Calculated properties

Hg2Ge2N3As in C2 | PET-OMat-S (machine-learned potential) | K0: 51 GPa
Ru5Cu in #187 | MACE-MPA-0 (machine-learned potential) | K0: 278 GPa